single gas-phase pair of neutral Tc and Ag atoms, lowest state found, referenced to the free atoms; scalar-relativistic r2SCAN (remark: not checked against measurements; r2SCAN's free Tc atom has a configuration that isn't the lowest in CCSD(T)); interatomic potential at 1.8 Å 5.672 eV; interatomic potential at 2 Å 1.336 eV; interatomic potential at 2.2 Å -0.555 eV; interatomic potential at 2.4 Å -1.252 eV
an isolated pair of neutral Ti and Tl atoms, lowest electronic state found, relative to the separate atoms; scalar-relativistic LDA (remark: not checked against measurements; lacks spin-orbit coupling, which matters here); interatomic potential at 1 Å 176.9 eV; interatomic potential at 1.1 Å 115.8 eV; interatomic potential at 1.2 Å 76.92 eV; interatomic potential at 1.3 Å 51.19 eV; interatomic potential at 1.4 Å 34.09 eV; interatomic potential at 1.5 Å 22.62 eV
single gas-phase pair of neutral Ti and Cu atoms, lowest state found, referenced to the free atoms; scalar-relativistic PBE0 (remark: not checked against measurements); interatomic potential at 1.1 Å 44.52 eV; interatomic potential at 1.2 Å 27.52 eV; interatomic potential at 1.3 Å 17.00 eV; interatomic potential at 1.4 Å 10.49 eV; interatomic potential at 1.5 Å 6.413 eV; interatomic potential at 1.6 Å 3.795 eV
single gas-phase pair of neutral Se and Rh atoms, lowest state found, referenced to the free atoms; scalar-relativistic Hartree-Fock (remark: not checked against measurements); interatomic potential at 0.3 Å 9471.1 eV; interatomic potential at 0.35 Å 6325.3 eV; interatomic potential at 0.4 Å 4439.8 eV; interatomic potential at 0.45 Å 3202.0 eV; interatomic potential at 0.5 Å 2275.7 eV; interatomic potential at 0.6 Å 1225.0 eV
single gas-phase pair of neutral Fe and Hf atoms, lowest state found, referenced to the free atoms; scalar-relativistic ωB97M-V (remark: not checked against measurements; lacks spin-orbit coupling, which matters here); interatomic potential at 1 Å 119.1 eV; interatomic potential at 1.1 Å 69.00 eV; interatomic potential at 1.2 Å 39.31 eV; interatomic potential at 1.3 Å 21.62 eV; interatomic potential at 1.4 Å 11.26 eV; interatomic potential at 1.5 Å 5.425 eV
an isolated pair of neutral N and V atoms, lowest electronic state found, relative to the separate atoms; scalar-relativistic LDA (remark: not checked against measurements); interatomic potential at 0.35 Å 974.3 eV; interatomic potential at 0.4 Å 703.5 eV; interatomic potential at 0.45 Å 518.7 eV; interatomic potential at 0.5 Å 382.1 eV; interatomic potential at 0.6 Å 203.9 eV; interatomic potential at 0.7 Å 107.4 eV
single gas-phase pair of neutral V and Pb atoms, lowest state found, referenced to the free atoms; scalar-relativistic ωB97M-V (remark: not checked against measurements; lacks spin-orbit coupling, which matters here); interatomic potential at 1.6 Å 16.73 eV; interatomic potential at 1.8 Å 6.880 eV; interatomic potential at 2 Å 2.212 eV; interatomic potential at 2.2 Å 0.064 eV; interatomic potential at 2.4 Å -0.969 eV
single gas-phase pair of neutral P and Pt atoms, lowest state found, referenced to the free atoms; scalar-relativistic Hartree-Fock (remark: not checked against measurements; lacks spin-orbit coupling, which matters here); interatomic potential at 1 Å 126.8 eV; interatomic potential at 1.1 Å 78.17 eV; interatomic potential at 1.2 Å 48.34 eV; interatomic potential at 1.3 Å 29.79 eV; interatomic potential at 1.4 Å 17.84 eV; interatomic potential at 1.5 Å 10.24 eV
single gas-phase pair of neutral Cu and Pd atoms, lowest state found, referenced to the free atoms; scalar-relativistic r2SCAN (remark: not checked against measurements); interatomic potential at 0.3 Å 8415.4 eV; interatomic potential at 0.35 Å 5652.2 eV; interatomic potential at 0.4 Å 3917.1 eV; interatomic potential at 0.45 Å 2815.3 eV; interatomic potential at 0.5 Å 2051.5 eV; interatomic potential at 0.6 Å 1066.7 eV
single gas-phase pair of neutral Li and Ta atoms, lowest state found, referenced to the free atoms; scalar-relativistic ωB97M-V (remark: not checked against measurements); interatomic potential at 0.125 Å 9209.0 eV; interatomic potential at 0.15 Å 6575.4 eV; interatomic potential at 0.2 Å 3636.2 eV; interatomic potential at 0.25 Å 2200.1 eV; interatomic potential at 0.3 Å 1431.9 eV; interatomic potential at 0.35 Å 978.8 eV
single gas-phase pair of neutral Co and Y atoms, lowest state found, referenced to the free atoms; scalar-relativistic r2SCAN (remark: not checked against measurements; r2SCAN's free Co atom has a configuration that isn't the lowest in CCSD(T)); interatomic potential at 1.5 Å 3.187 eV; interatomic potential at 1.6 Å 0.143 eV; interatomic potential at 1.8 Å -2.249 eV; interatomic potential at 2 Å -2.483 eV
an isolated pair of neutral Ni atoms, lowest electronic state found, relative to the separate atoms; scalar-relativistic Hartree-Fock (remark: not checked against measurements); interatomic potential at 0.25 Å 8305.9 eV; interatomic potential at 0.3 Å 5374.8 eV; interatomic potential at 0.35 Å 3671.5 eV; interatomic potential at 0.4 Å 2525.2 eV; interatomic potential at 0.45 Å 1721.9 eV; interatomic potential at 0.5 Å 1198.9 eV